- gaseous CoCp(CO)(NH3): PBE0-D3(BJ) (remark: a ground state's spin is unsure) shortest Co-C bond length (center to ligand) 1.784 Å, longest Co–C coordination distance at the Co center 2.263 Å, central-atom-to-ligand Co-N distance 2.185 Å, intrinsic atomic orbital charge on the central Co 0.85 e, net Bader charge on the Co center 0.78 e
- gaseous Co(MeCp)(CO)2, name: dicarbonyl(methylcyclopentadienyl)cobalt: ωB97X-D3(BJ) shortest central atom–ligand distance d(Co–C) 1.747 Å, longest Co(center)–C(ligand) distance 2.104 Å, angle C-Co-C 94 deg, smallest C-Co-MeCp angle 132 degrees, largest C-Co-MeCp angle 133 degrees
- gaseous Co(CO)4: PBE0-D3(BJ) shortest Co-C bond length (center to ligand) 1.809 Å, longest Co–C coordination distance at the Co center 1.819 Å, intrinsic atomic orbital charge on the central Co 0.67 e, net Bader charge on the Co center 0.63 e